Simulation summary

Compound  Space group  Method  Result
orthorhombic Y3Rh7P2  Cmmm  DFT (r2SCAN)  mean Bader charge (Y) 1.77 e; mean Bader charge (Rh) -0.69 e; mean Bader charge (P) -0.24 e
tetragonal Ca2FePt3Si4  P-4m2  DFT (r2SCAN)  mean Bader charge (Ca) 1.42 e; mean Bader charge (Fe) 0.19 e; mean Bader charge (Pt) -1.94 e; mean Bader charge (Si) 0.70 e
monoclinic Pt3Ga4  C2/m  DFT (r2SCAN)  mean Bader charge (Pt) -0.97 e; mean Bader charge (Ga) 0.73 e
hexagonal Hf6AlP2  P-62m  DFT (r2SCAN)  mean Bader charge (Hf) 0.89 e; mean Bader charge (Al) -1.33 e; mean Bader charge (P) -2.00 e
cubic ZnSn2  Fm-3m  DFT (r2SCAN)  mean Bader charge (Zn) -0.03 e; mean Bader charge (Sn) 0.01 e
tetragonal Rb2KOBr  P4/mmm  r²SCAN+rVV10  mean Bader charge (Rb) 0.79 e; mean Bader charge (K) 0.80 e; mean Bader charge (O) -1.52 e; mean Bader charge (Br) -0.85 e
Cs3SrPb2F9  P-3m1  DFT (r2SCAN)  mean Bader charge (Cs) 0.92 e; mean Bader charge (Sr) 1.69 e; mean Bader charge (Pb) 1.58 e; mean Bader charge (F) -0.84 e
HfNiZn2  Cmcm  DFT (r2SCAN)  mean Bader charge (Hf) 1.56 e; mean Bader charge (Ni) -1.00 e; mean Bader charge (Zn) -0.28 e
orthorhombic ThH2Se  Pmmn  DFT (r2SCAN)  mean Bader charge (Th) 2.28 e; mean Bader charge (H) -0.59 e; mean Bader charge (Se) -1.10 e
tetragonal ordered ZrNiCuGa0.5Al0.5  P-4m2  DFT (r2SCAN)  mean Bader charge (Zr) 1.50 e; mean Bader charge (Ni) -1.15 e; mean Bader charge (Cu) -0.79 e; mean Bader charge (Ga) -0.18 e; mean Bader charge (Al) 1.06 e
monoclinic La6NiRh2  P21/c  DFT (r2SCAN)  mean Bader charge (La) 0.88 e; mean Bader charge (Ni) -1.47 e; mean Bader charge (Rh) -1.91 e
orthorhombic Y2NiTe  Cmcm  DFT (r2SCAN)  mean Bader charge (Y) 1.56 e; mean Bader charge (Ni) -1.70 e; mean Bader charge (Te) -1.43 e
CaAcAsH2  Cmcm  DFT (r2SCAN)  mean Bader charge (Ca) 1.40 e; mean Bader charge (Ac) 1.93 e; mean Bader charge (As) -1.87 e; mean Bader charge (H) -0.73 e
orthorhombic RbBeCrTe3  Cmcm  r²SCAN+rVV10  mean Bader charge (Rb) 0.79 e; mean Bader charge (Be) 1.54 e; mean Bader charge (Cr) 1.05 e; mean Bader charge (Te) -1.13 e
monoclinic K4CuAgSb2  C2/m  r²SCAN+rVV10  mean Bader charge (K) 0.74 e; mean Bader charge (Cu) -0.23 e; mean Bader charge (Ag) -0.37 e; mean Bader charge (Sb) -1.18 e
TlYS2  R-3m  r²SCAN+rVV10  mean Bader charge (Tl) 0.62 e; mean Bader charge (Y) 2.02 e; mean Bader charge (S) -1.32 e
monoclinic CsKSnS3  C2/m  r²SCAN+rVV10  mean Bader charge (Cs) 0.82 e; mean Bader charge (K) 0.84 e; mean Bader charge (Sn) 1.55 e; mean Bader charge (S) -1.07 e
hexagonal SrPd2Zn3  P6/mmm  DFT (r2SCAN)  mean Bader charge (Sr) 1.36 e; mean Bader charge (Pd) -0.77 e; mean Bader charge (Zn) 0.06 e
orthorhombic Hf3Cu4Si4  Immm  DFT (r2SCAN)  mean Bader charge (Hf) 1.68 e; mean Bader charge (Cu) -0.70 e; mean Bader charge (Si) -0.56 e
trigonal Cs3Na2AgF9  P-3m1  DFT (r2SCAN)  mean Bader charge (Cs) 0.92 e; mean Bader charge (Na) 0.90 e; mean Bader charge (Ag) 1.70 e; mean Bader charge (F) -0.70 e
tetragonal Mg3HfIn4  I4/mmm  DFT (r2SCAN)  mean Bader charge (Mg) 1.48 e; mean Bader charge (Hf) 0.67 e; mean Bader charge (In) -1.27 e
tetragonal Nb6NiRu  I4/mmm  DFT (r2SCAN)  mean Bader charge (Nb) 0.36 e; mean Bader charge (Ni) -0.80 e; mean Bader charge (Ru) -1.37 e
tetragonal Fe2Co  I4/mmm  DFT (r2SCAN)  mean Bader charge (Fe) 0.13 e; mean Bader charge (Co) -0.25 e
monoclinic RbNiNpSe3  P21/m  r²SCAN+rVV10  mean Bader charge (Rb) 0.81 e; mean Bader charge (Ni) 0.44 e; mean Bader charge (Np) 1.82 e; mean Bader charge (Se) -1.02 e
CdZnSn2As4  I-4  r²SCAN+rVV10  mean Bader charge (Cd) 0.54 e; mean Bader charge (Zn) 0.59 e; mean Bader charge (Sn) 0.83 e; mean Bader charge (As) -0.70 e
monoclinic NH4FePO4·H2O  Pc  r²SCAN+U+rVV10  mean Bader charge (N) -1.21 e; mean Bader charge (H) 0.55 e; mean Bader charge (Fe) 1.52 e; mean Bader charge (P) 3.86 e; mean Bader charge (O) -1.49 e
rhombohedral NiGa2O4  R3m  r²SCAN+U  mean Bader charge (Ni) 1.31 e; mean Bader charge (Ga) 1.98 e; mean Bader charge (O) -1.32 e
orthorhombic CuInTeS  I212121  r²SCAN+rVV10  mean Bader charge (Cu) 0.39 e; mean Bader charge (In) 1.03 e; mean Bader charge (Te) -0.51 e; mean Bader charge (S) -0.91 e
Sr3LaV2O8  Amm2  r²SCAN+U  mean Bader charge (Sr) 1.59 e; mean Bader charge (La) 2.09 e; mean Bader charge (V) 2.06 e; mean Bader charge (O) -1.37 e
monoclinic Y2IrO6  P21/c  DFT (r2SCAN)  mean Bader charge (Y) 2.28 e; mean Bader charge (Ir) 2.23 e; mean Bader charge (O) -1.13 e
orthorhombic Ni4GaSn  Pmc21  DFT (r2SCAN)  mean Bader charge (Ni) -0.21 e; mean Bader charge (Ga) 0.36 e; mean Bader charge (Sn) 0.46 e
Sr2NiPuO6  P21/c  r²SCAN+U  mean Bader charge (Sr) 1.63 e; mean Bader charge (Ni) 1.37 e; mean Bader charge (Pu) 2.56 e; mean Bader charge (O) -1.20 e